DFT results

MgYPt2Si2 in P-3m1, (11-20) surface, 8.4 Å film by r²SCAN+SOC -> average DOS within approximately ±0.2 eV of the Fermi level 0.497 states/eV per atom
Ti7VSi8 in Pmmm, substitutional Ta on the Ti site (site 5 of 5), 1 in 14 by HSE -> average DOS within approximately ±0.4 eV of the Fermi level 0.443 states/eV per atom
ZrMoN2 (010) in Pnma, 4.5 Å film by r²SCAN -> γ_surf 2.4 J m-2
ZrNbMoIr in F-43m, neutral Mo vacancy, 32-atom cell by r²SCAN -> average DOS within approximately ±0.4 eV of the Fermi level 0.436 states/eV per atom
alpha′-Ag3In in Pm-3m, As substituting for Ag, 1 in 24 by r²SCAN -> cell length a 4.197 Å, average distance from the impurity site to the 12 nearest atoms 2.991 Å, relative change in mean atomic volume 0.866 %
Hf2TiSSe5 in P3m1, substitutional Br on the S site, 1 in 4 by r²SCAN+D3(BJ) -> substitutional energy 0.5 eV
SnGe11 in P-4m2, substitutional B on the Ge site (site 1 of 6), 1 in 44 by optB88-vdW (remark: doubtful: it includes the strain energy of another functional's geometry) -> substitutional energy 1.0 eV
Ba2LaAg6 (10-10) in P6/mmm, 21.6 Å film by r²SCAN -> mean nearest-neighbour distance 2.969 Å, film thickness (nucleus to nucleus) 19.21 Å, shortest interatomic contact 2.688 Å